DFT results

* clean AlN (10-10), reaction In (adatom) + Al (top layer) → In (top layer) + Al (adatom) (incorporation of an adatom), 1.23 nm² surface cell: r2SCAN+rVV10 Bader charge of the In atom (as an adatom) 0.26 e
* 3C-SiC (space group F-43m), In on Si's site: r²SCAN Q_Bader(In), q = -1 1.24 e
* zinc-blende GaSb (space group F-43m), In on Ga's site: r2SCAN+rVV10 Q_Bader(In), q = 0 0.48 e
* bare bixbyite In2O3(111), top In atom (originally bonded to 5 O) carrying 1 HCOO (the surface has 1 H on its O atoms), 1.78 nm² cell: r2SCAN+rVV10 (remark: a state may be metastable) q_Bader(In) 1.99 e, total Bader charge of the ligands -0.74 e, outward shift of the In atom 0.12 Å, shortest indium–surface bond length 2.10 Å, number of bonds anchoring the indium atom to the surface that remain 5
* InF3(01-12), top In atom (originally bonded to 6 F) carrying 1 Me2amd (the surface has 1 F fewer; Me2amd = N,N'-dimethylacetamidinate), 1.17 nm² cell: r2SCAN+rVV10 q_Bader(In) 2.15 e, total Bader charge of the ligands -0.43 e, outward shift of the In atom 0.08 Å, shortest indium–surface bond length 2.07 Å, number of bonds anchoring the indium atom to the surface that remain 5
* ordered Ge0.25Si0.75 (space group P-4m2), germanium-site indium, ordered alloy: r²SCAN (remark: may be far off, from a poor partition) Q_Bader(In), q = 0 0.29 e, Q_Bader(In), q = -1 0.26 e
* CuAu-ordered Ga0.5Al0.5As, gallium-site indium, ordered alloy: r²SCAN Q_Bader(In), q = 0 0.84 e
* hexagonal BN, boron-site indium: r2SCAN+rVV10 (remark: this charge state isn't settled) Q_Bader(In), q = +2 1.73 e
* clean GaN (11-20), neutral In atom on Ga's site, 1.14 nm² surface cell: r2SCAN+rVV10 Bader charge of the In atom (in the top atomic layer) 1.50 e, Bader charge of the In atom (in the second atomic layer) 1.57 e, Bader charge of the In atom (in the third atomic layer) 1.57 e, Bader charge of the In atom (in the fourth atomic layer) 1.58 e, Bader charge of the In atom (in the fifth atomic layer) 1.58 e
* C-type O3Sc2, scandium-site indium, substitutional site 8a, coordination number 6 with O ligands, mean bond length at the site 2.12 Å: r²SCAN Q_Bader(In), q = 0 1.98 e, Q_Bader(In), q = -2 0.84 e
* clean GaAs (110), reaction In (adatom) + Ga (top layer) → In (top layer) + Ga (adatom) (incorporation of an adatom), 1.35 nm² surface cell: r2SCAN+rVV10 Bader charge of the In atom (as an adatom) 0.41 e, Bader charge of the In atom (in the top layer) 0.77 e
* rhombohedral BaO3Ti, barium-site indium: r²SCAN Q_Bader(In), q = +1 1.91 e, Q_Bader(In), q = 0 1.40 e, Q_Bader(In), q = -1 0.84 e